First-principles data

Compound  System  Functional  Remark  Result
GeO2/Ge(001) interface  Ge atom (bonded to 2 O at 1.77 to 1.78 Å and 2 Ge at 2.44 to 2.46 Å; 0.6 Å into the amorphous GeO2 from the interface) in a stack  r²SCAN ΔSCF on HSE06 geometries  atoms' shifts narrowly missed their lab check; one small model of the interface; includes this model's interface dipole  core-level Ge 2p binding-energy shift (relative to the mean line inside the Ge) 0.92 eV
fully strained Si0.5Ge0.5 epilayer on (001)-oriented silicon  Ge atom (bonded to 1 Si at 2.40 Å and 2 Ge at 2.46 to 2.51 Å; 3.5 Å from the defect's centre; 3.2 Å into the Si0.5Ge0.5 from the interface) at a Ge vacancy (charge -2; 0.7 Å into the Si0.5Ge0.5 from the interface) in a stack  r²SCAN ΔSCF on HSE06 geometries  atoms' shifts narrowly missed their lab check; one small model of the interface  core-level Ge 2p binding-energy shift (relative to the mean line inside the Si0.5Ge0.5 without the defect) -0.92 eV